First-principles data

Ir(EtCp)(cod) adsorbed on Ir(211) precovered with 7.7 CO per nm², 1.82 nm² cell, cod: 1,5-cyclooctadiene
functional: rev-vdW-DF2
shortest adsorbate-to-substrate C–Ir bond distance: 2.16 Å
longest intra-adsorbate C-C bond length: 1.54 Å
maximum Ir-C bond length within the adsorbate: 2.44 Å